DFT results

[DFT-r2SCAN] Cs2KP7 [P1]: total magnetic moment per atom = 0.00 μ_B/atom
[DFT-r2SCAN] MoCrB₄ [R-3m]: ΔHf = -0.38 eV atom⁻¹
[DFT-PBE] ZrSiO [P4/nmm]: cell volume per atom = 13.4 Å3/atom
[DFT-PBE] T2-MgAl₂C₂: G-modulus = 89 GPa, Young's modulus (Y) = 219 GPa
[DFT-r2SCAN] Ni2RhBe3 [P4/mmm]: ΔHf = -0.52 eV atom⁻¹
[DFT-HSE06] Cs₂PtS₂ [Immm]: computed Eg (direct) = 2.74 eV
[the RPA on formation and cohesion (on PBEsol's orbitals)] monoclinic KClO3 [P21/m]: RPA cohesive energy = 2.53 eV atom⁻¹, energy of formation from the elements within the RPA = -0.71 eV atom⁻¹ [expt.: formation enthalpy -397.73 kJ/mol (298.15 K)]
[DFT-r2SCAN] lithium iron(III) oxide [Pna2₁]: volumetric mass density = 3.60 g/cm³, signed distance to the hull of all other phases (positive above) = -71 meV per atom, E_coh = 4.91 eV atom⁻¹ [expt.: LiFeO2 (cubic, Fm-3m): density 4.368 g/cm³ (single crystal)]